DFT results

- RhSbS3 [Pnma], at 300 K: r²SCAN lattice thermal conductivity κL 5.2 W/mK, isotopically pure lattice thermal conductivity 5.3 W/mK, polycrystalline lattice thermal conductivity (100 nm grain size) 3.6 W/mK, lattice thermal diffusivity αL 2.8 mm²/s, constant-volume volumetric heat capacity ρc_v 1.86 MJ/(m³ K), heat-capacity-weighted anharmonic linewidth-to-frequency ratio in percent 1.1
- monoclinic CaSn5Te6 [C2/m]: r2SCAN + SOC (remark: The undoped crystal's own electrons and holes change the coefficient by 10 μV/K or more up to 10¹⁸ per cm³ at 600 K and up to 10¹⁹ at 900 K, and the second set's often at heavier doping and lower temperature too. Those values hang on the gap, and on giving electrons and holes the same relaxation time. r2SCAN usually makes a gap too narrow. HSE06 gives these bands a gap of 0.51 eV) thermopower of the undoped material at 300 K assuming DOS-proportional scattering 234 uV/K, thermopower of the undoped material at 600 K assuming DOS-proportional scattering 165 uV/K, thermopower of the undoped material at 900 K assuming DOS-proportional scattering 113 uV/K
- rhombohedral Ag6F12Zn [R-3]: r²SCAN magnetic moment 0.21 μ_B/atom
- orthorhombic AuKO2 [Pmmm]: r2SCAN + SOC intrinsic electrical conductivity divided by the relaxation time at 900 K 0.00067 ×10¹⁸ per Ω m s
- tetragonal AlInMnS4 [I-4], at 600 kelvin: r²SCAN lattice contribution to the thermal conductivity along a within one grain of size 100 nm 2.0 W/mK, intragrain lattice thermal conductivity along b for a grain size of 100 nm 2.0 W/mK, single-grain lattice thermal conductivity κl (c axis, 100 nm grain) 2.3 W/mK
- monoclinic O6PdScSr2 [P2_1/c]: r²SCAN (remark: without LO-TO splitting) highest Γ-point phonon frequency 735 cm-1
- Rb2AgCdBr5 [Cmc21]: r2SCAN+rVV10 (remark: without LO-TO splitting) highest Γ-point phonon frequency 179 cm-1
- rhombohedral BaCd2Ge2Li2 [R-3m], n-type conduction: r2SCAN + SOC (remark: The undoped crystal's own electrons and holes change the coefficient by 10 μV/K or more up to 10²¹ per cm³ at 300 K, up to 10²¹ at 600 K and up to 10²¹ at 900 K, and the second set's often at heavier doping and lower temperature too. Those values hang on the overlap, and on giving electrons and holes the same relaxation time. r2SCAN can close a real gap. HSE06 gives these bands no gap) 900 K Seebeck coefficient when doped to 1e+18 carriers per cubic centimeter -15 uV/K, 900 K Seebeck coefficient when doped to 1e+19 carriers per cubic centimeter -15 uV/K, 900 K Seebeck coefficient when doped to 1e+20 carriers per cubic centimeter -15 uV/K, 900 K Seebeck coefficient when doped to 1e+21 carriers per cubic centimeter -15 uV/K
- MgZnS2 [Pmc21]: r²SCAN static relative permittivity 7.4
- monoclinic LaO9Ta3 [C2/m], n-type conduction: HSE06 + SOC 900 K Seebeck coefficient when doped to 1e+18 carriers per cubic centimeter -638 uV/K, 900 K Seebeck coefficient when doped to 1e+19 carriers per cubic centimeter -441 uV/K, 900 K Seebeck coefficient when doped to 1e+20 carriers per cubic centimeter -247 uV/K, 900 K Seebeck coefficient when doped to 1e+21 carriers per cubic centimeter -82 uV/K
- monoclinic PtS4Sn [P2/m], at 600 kelvin: r2SCAN+rVV10 lattice thermal conductivity κL 12 W/mK, isotopically pure lattice thermal conductivity 13 W/mK, polycrystalline lattice thermal conductivity (100 nm grain size) 7.6 W/mK, lattice thermal diffusivity αL 6.4 mm²/s, constant-volume volumetric heat capacity ρc_v 1.92 MJ/(m³ K), heat-capacity-weighted anharmonic linewidth-to-frequency ratio in percent 1.6
- rhombohedral CaIn4MgS8 [R3m]: r2SCAN + SOC (remark: The undoped crystal's own electrons and holes change the coefficient by 10 μV/K or more up to 10¹⁸ per cm³ at 900 K, and the second set's often at heavier doping and lower temperature too. Those values hang on the gap, and on giving electrons and holes the same relaxation time. r2SCAN usually makes a gap too narrow. HSE06 gives these bands a gap of 1.52 eV) intrinsic electrical conductivity divided by the relaxation time at 600 K 0.00021 ×10¹⁸ per Ω m s, intrinsic electrical conductivity divided by the relaxation time at 900 K 0.015 ×10¹⁸ per Ω m s
- B8O [Cm]: r²SCAN strongest infrared line wavenumber 1090 cm-1, IR intensity of the most intense mode 670 km/mol, total infrared intensity 2203 km/mol, largest ωLO among the polar modes 1172 cm-1
- γ-BiB3O6 [P21/c], at 600 K: r²SCAN lattice contribution to the thermal conductivity along a within one grain of size 100 nm 2.8 W/mK, intragrain lattice thermal conductivity along b for a grain size of 100 nm 2.6 W/mK, single-grain lattice thermal conductivity κl (c axis, 100 nm grain) 2.2 W/mK
- rhombohedral Cd5STe4 [R3m]: HSE06 + SOC thermopower of the undoped material at 600 K assuming DOS-proportional scattering -668 uV/K, thermopower of the undoped material at 900 K assuming DOS-proportional scattering -461 uV/K
- tetragonal Cd4F6O [P4_2/nmc]: HSE06 clamped-ion dielectric permittivity ε(∞) 2.72, RI 1.65, birefringence magnitude 0.015, normal-incidence reflectivity from ε∞ 0.060, electronic polarizability 13.3 Å³ per formula unit